Calculated properties

1. CHCHCHCHCCH adsorbed on the Mo(111) surface: rev-vdW-DF2 Bader net charge Q_ads -2.23 e, adsorption-induced work function shift Δφ for a surface area of 1.2 nm² per adsorbate -0.21 eV, highest adsorbate normal-mode frequency (harmonic approximation) 3035 1/cm
2. 2,2,6,6-tetramethyl-3,5-heptanedione (enol) adsorbed on Ru(0001), with a full layer of H in fcc hollows, non-dissociative adsorption, θ = 0.63 nm⁻²: r2SCAN+rVV10 sum of the net atomic Bader charges over the adsorbate -0.03 e, Φ(with adsorbate) − Φ(without adsorbate) -0.50 eV